DFT results

Compound & Symmetry & System & Functional & Remark & Result \\
\hline
clean (010) face of orthorhombic NiSi (Pnma, shortest axis b) & - & surface Ni atom (bonded to H and 4 Si; 0.2 Å above the adsorbate-free surface's top heavy atom) beside intact adsorbed SiHMe3, coverage 0.89 per nm² & r2SCAN+rVV10 & the thin slab distorts; the surface is metastable, as it has a lower form & bond length Ni-H 1.63 Å; shortest bond length Ni-Si 2.25 Å; longest bond length Ni-Si 2.37 Å \\
low-density amorphous InGaZnO4 (4.75 g/cm³) & - & In atom (bonded to 5 O at 2.07 to 2.30 Å), defect-free, quenched sample 5 & r2SCAN with semicore states & such values missed their lab check, which had only other elements; a learned potential made the glass & quadrupole coupling C_Q of ¹¹⁵In -234 MHz \\
gaseous W(PH3) & - & name: (phosphine)tungsten & B2GP-PLYP-D3(BJ)//ωB97X-D3(BJ) & not checked against measurements & anion vertical detachment energy (the anion is rearranged) 1.35 eV \\
Si–C bond cleavage by aqueous HF2⁻ in the low-k organosilicate cluster model Si(OSiH3)2(OH)-CH3 & - & 3 further explicit waters, etchant at 1 mol/L, associative path & PBE0-D3(BJ)/SMD//B3LYP-D4 & this method missed its lab check & Gibbs energy of the reactant complex relative to the separated reactants (25 °C) 23.4 kJ/mol; Gibbs energy of the first transition state relative to the separated reactants (Si-F forms and H transfer, 25 °C) 89.0 kJ/mol; Gibbs energy of the intermediate relative to the separated reactants (adduct, 25 °C) 60.8 kJ/mol; Gibbs energy of the second transition state relative to the separated reactants (Si-C breaks and H transfer, 25 °C) 164.8 kJ/mol; Gibbs energy of the product complex relative to the separated reactants (25 °C) -67.5 kJ/mol \\
substitutional F on the O site in amorphous In-Zn-O (In:Zn = 2:1) & - & at an O site originally bonded to In at 2.09 Å, In at 2.22 Å, In at 2.25 Å, Zn at 2.47 Å, Fermi level at the conduction band minimum, against ½F2 and ½O2 & HSE06 (relaxed in HSE06) & a learned potential made the glass; not checked against measurements; one site in one model; includes a lasting rearrangement of the glass & formation energy (charge +1) -1.68 eV \\
a shorted capacitor of wurtzite Al0.67Sc0.33N (0001) between Pd(111) electrodes & - & 8 cation planes thick, ordered alloy with zigzag chains of the rarer cation, fcc Pd strained to fit the film, abrupt single-domain model & PBEsol on r2SCAN+rVV10 geometries & the same calculation in r2SCAN+rVV10 missed its lab check; includes any change in the interface's bonding & change in the electron barrier on polarization switching (pointing away from the electrode minus toward it) 0.24 eV \\
a free-standing (210) film of 14 cation layers cut from rock salt (Fm-3m) MgO & - & bare & r2SCAN+rVV10 & not checked against measurements & spacing between cation layers 7 and 8 (counted from the surface, mean of both faces) 0.937 Å \\
interstitial H in amorphous In-Ga oxide (In:Ga = 3:1) & - & mean over samples, Fermi level at the conduction band minimum, against ½H2 & HSE & a learned potential made the glass; the activation energy is too high, to judge by measurements & lowest formation energy plus long-range migration barrier (charge +1) -0.04 eV \\
Si(100)-(2×1), with one H on each dimer atom, then modified (H replaced by Cl: 3.4 per nm²) & - & recoil ejection of SiCl from the surface, kick along the outward normal to the group SiCl as a whole, which has 3 Si-Si bonds to the surface and whose Si lies 1.96 Å below the highest atom, 1.18 nm² cell at 0 K & RPBE on r2SCAN geometries & the same calculation in r2SCAN missed its lab check on differences between elements' cohesive energies & frozen-atom removal energy (to take neutral SiCl far away with every atom frozen) 5.49 eV \\
F⁻-assisted hydrolysis of the Si–Si bond in the silicon cluster model Si(OH)3-SiH3 in aqueous solution & - & 3 further explicit waters, etchant at 1 mol/L, associative path & r2SCAN-D4/SMD//B3LYP-D4 & this method missed its lab check & Gibbs energy barrier at 25 °C (largest rise from the reactants or any minimum reached first) 68.4 kJ/mol; log10 of the Eyring rate per bond in s⁻¹ (25 °C, 1 mol/L of etchant) 0.8 \\
formation of Mo(NH)F* and F* from Mo(NH)F2* on the Mo/N-terminated β-Mo2N(001) slab & - & - & r2SCAN+rVV10//rev-vdW-DF2 & this method puts whole depositions too far uphill & reaction energy (each species adsorbed separately) -0.06 eV \\
tetragonal WSi2 & I4/mmm & (101) top surface, current in that plane and perpendicular to [010], single crystal with fully diffuse surfaces & r2SCAN + a Boltzmann size-effect model & not checked against measurements; its bulk resistivity comes from a calculation that missed its lab check & square-wire resistivity at 295 K (5 nm wide) 81.8 μΩ cm; square-wire resistivity at 295 K (10 nm wide) 46.3 μΩ cm; square-wire resistivity at 295 K (20 nm wide) 28.0 μΩ cm \\